Computed values

rhombohedral Cu-Al compound Cu4Al3(11-20) surface in R-3m, 4.0 Å film by DFT (r2SCAN) (remark: doubtful: it includes the strain energy of another functional's geometry) → surface energy per unit area 1.4 J m⁻²
orthorhombic VNbSe4 (vanadium niobium selenide) in Cmmm, (100) facet, 13.0 Å film by MACE-MPA-0 (machine-learned potential) → surface energy per unit area 0.2 J m⁻²
La3Pb7 in Cmmm, (100) surface, 9.5 Å film by DFT (r2SCAN) → surface energy per unit area 0.7 J m⁻²
MoPtNi in Imm2, (100) surface, 4.0 Å film by DFT (r2SCAN) (remark: doubtful: it includes the strain energy of another functional's geometry) → surface energy per unit area 2.5 J m⁻²
orthorhombic ScVSi2 (scandium vanadium silicide) in Pmn21, (100) facet, 3.6 Å film by optB88-vdW (remark: doubtful: it includes the strain energy of another functional's geometry) → surface energy per unit area 1.8 J m⁻²
M'-type TaYO4(010) surface, 5.5 Å film by SevenNet-l3i5 (machine-learned potential) → surface energy per unit area 0.5 J m⁻²
rhombohedral MgPtO2 (magnesium platinum oxide) in R-3m, (11-20) facet, 8.9 Å film by DFT-PBE → surface energy per unit area 0.9 J m⁻²
tetragonal TaP (tantalum phosphide) in I41md, (110) facet, 4.7 Å film by DFT-PBEsol → surface energy per unit area 2.3 J m⁻²